Simulation summary

[TM] monoclinic Y2Ni6Al3Tl (C2/m) (remark: doubtful: it includes the strain energy of another functional's geometry): alloy formation enthalpy from the Cmmm parent compounds YNi3Al2 and YNi3Tl2 = 5.117 meV per atom